monoclinic GeSiN₂O(010) surface in Cm, 7.5 Å film
functional: GGA-PBE
ionization potential (IP): 6.49 eV

CdZnS2 in P3m1, (11-20) surface, 8.0 Å film
functional: HSE06@PBE
ionization potential (IP): 6.88 eV

rhombohedral SnGe₃I₈ in R3̄m, nanosheet, 1 layer
functional: PBE0@PBE
ionization potential (IP): 6.51 eV

hexagonal gallium monosulfide, nanosheet, 2 layers
functional: PBE+D3(BJ)
ionization potential (IP): 5.95 eV
experimental value: GaS (P63/mmc): ionisation energy = 6.5 eV